{"compound": "CdAlSbSe", "space_group": "I2_12_12_1, No. 24", "system": "temperature: 600, bands: hse06, carriers: holes, doping: 19", "method": "perturbation theory (r2SCAN)", "clamped-ion permittivity ε_∞ used for AMSET transport calculations": 8.4}
{"compound": "Sr2Cu2ZrS5", "space_group": "C2/m, No. 12", "method": "perturbation theory (r2SCAN)", "clamped-ion permittivity ε_∞ used for AMSET transport calculations": 7.8}
{"compound": "RuGa2", "space_group": "Fddd, No. 70", "method": "perturbation theory (r2SCAN)", "clamped-ion permittivity ε_∞ used for AMSET transport calculations": 24.6}
{"compound": "Ba3AlP3", "space_group": "Cmce, No. 64", "system": "temperature: 600, bands: hse06, carriers: holes, doping: 19", "method": "perturbation theory (r2SCAN)", "clamped-ion permittivity ε_∞ used for AMSET transport calculations": 7.7}
{"compound": "Bi6MoO12", "space_group": "R-3, No. 148", "method": "perturbation theory (r2SCAN)", "clamped-ion permittivity ε_∞ used for AMSET transport calculations": 6.6}
{"compound": "Bi2Te2S", "space_group": "R-3m, No. 166", "system": "temperature: 600, bands: hse06, carriers: electrons, doping: 19", "method": "perturbation theory (r2SCAN)", "clamped-ion permittivity ε_∞ used for AMSET transport calculations": 17.7}
{"compound": "Al2TeSe2", "space_group": "I4_1md, No. 109", "method": "perturbation theory (r2SCAN)", "clamped-ion permittivity ε_∞ used for AMSET transport calculations": 5.5}
{"compound": "Cu2SiTe3", "space_group": "Cc, No. 9", "system": "temperature: 600, bands: hse06, carriers: holes, doping: 19", "method": "perturbation theory (r2SCAN)", "clamped-ion permittivity ε_∞ used for AMSET transport calculations": 14.4}
{"compound": "Cd2SiS4", "space_group": "I-4, No. 82", "system": "temperature: 600, bands: hse06, carriers: electrons, doping: 19", "method": "perturbation theory (r2SCAN)", "clamped-ion permittivity ε_∞ used for AMSET transport calculations": 5.2}
{"compound": "wurtzite cadmium telluride", "space_group": "P6_3mc, No. 186", "method": "perturbation theory (r2SCAN)", "clamped-ion permittivity ε_∞ used for AMSET transport calculations": 7.3}
{"compound": "Ca2W3O8", "space_group": "Cm, No. 8", "method": "perturbation theory (r2SCAN+U)", "clamped-ion permittivity ε_∞ used for AMSET transport calculations": 5.6}
{"compound": "La3AlS6", "space_group": "Cmc21", "method": "perturbation theory (r2SCAN)", "clamped-ion permittivity ε_∞ used for AMSET transport calculations": 5.5}
{"compound": "In4SnTe7", "space_group": "Pmn2_1, No. 31", "method": "perturbation theory (r2SCAN)", "clamped-ion permittivity ε_∞ used for AMSET transport calculations": 8.7}
{"compound": "tin selenohypodiphosphate (Sn2P2Se6)", "space_group": "P2_1/c, No. 14", "system": "temperature: 600, bands: hse06, carriers: electrons, doping: 19", "method": "perturbation theory (r2SCAN)", "clamped-ion permittivity ε_∞ used for AMSET transport calculations": 10.0}
{"compound": "antimony phosphate (SbPO4)", "space_group": "P2_1/m, No. 11", "method": "perturbation theory (r2SCAN)", "clamped-ion permittivity ε_∞ used for AMSET transport calculations": 3.5}
{"compound": "ordered In1.5Ga0.5O3", "space_group": "R-3, No. 148", "method": "perturbation theory (r2SCAN)", "clamped-ion permittivity ε_∞ used for AMSET transport calculations": 4.2}
{"compound": "SbSiTe3", "space_group": "R-3, No. 148", "system": "temperature: 600, bands: hse06, carriers: electrons, doping: 19", "method": "perturbation theory (r2SCAN)", "clamped-ion permittivity ε_∞ used for AMSET transport calculations": 15.6}
{"compound": "CaGa2S4", "space_group": "Cccm", "method": "perturbation theory (r2SCAN)", "clamped-ion permittivity ε_∞ used for AMSET transport calculations": 5.2}
{"compound": "ZnInAsSe", "space_group": "R3m, No. 160", "method": "perturbation theory (r2SCAN)", "clamped-ion permittivity ε_∞ used for AMSET transport calculations": 9.0}
{"compound": "ordered Mg0.5Zn0.5Te", "space_group": "P-4m2, No. 115", "method": "perturbation theory (r2SCAN)", "clamped-ion permittivity ε_∞ used for AMSET transport calculations": 6.3}
{"compound": "chalcopyrite MgSnAs2", "space_group": "I-42d, No. 122", "system": "temperature: 900, bands: hse06, carriers: electrons, doping: 19", "method": "perturbation theory (r2SCAN)", "clamped-ion permittivity ε_∞ used for AMSET transport calculations": 9.7}
{"compound": "ZnAlSbTe", "space_group": "R3m, No. 160", "method": "perturbation theory (r2SCAN)", "clamped-ion permittivity ε_∞ used for AMSET transport calculations": 9.1}
{"compound": "AlWO4", "space_group": "C2/m, No. 12", "method": "perturbation theory (r2SCAN+U)", "clamped-ion permittivity ε_∞ used for AMSET transport calculations": 5.3}
{"compound": "ordered Cd0.5Zn0.5Te0.75S0.25", "space_group": "C2, No. 5", "method": "perturbation theory (r2SCAN)", "clamped-ion permittivity ε_∞ used for AMSET transport calculations": 7.3}